First-principles data

rev-vdW-DF2 gives a sheet of TaS₂ (double layer, interlayer rotation 180°, S at the Ta top site) a density of states within about 0.2 eV of the Fermi energy of 0.521 states/eV per atom and an interlayer binding energy Eb of the two sheets of 0.384 J/m^2.